Simulation summary

SrFe$_{2}$OS$_{2}$ [#59] / r²SCAN / rms displacement at 298 K (Sr, a): 0.085 Å / rms displacement at 298 K (Sr, b): 0.109 Å / rms displacement at 298 K (Sr, c): 0.104 Å / rms displacement at 298 K (Fe, a): 0.090 Å / rms displacement at 298 K (Fe, b): 0.102 Å / rms displacement at 298 K (Fe, c): 0.101 Å